DFT results

With RPBE//rev-vdW-DF2, we obtain for the reaction CH3C(CH2)C(CH3)CH3* → dmbd* + H* on Ru(10-15) (dmbd: 2,3-dimethylbutadiene) (remark: not checked against measurements) a reaction energy (each species adsorbed separately) of -0.58 eV.
Calculations on the elementary step CHNH* + * → HCN* + H* on Mo(321) with optB88-vdW//rev-vdW-DF2 (remark: not checked against measurements) yield a reaction energy (each species adsorbed separately) of -0.79 eV.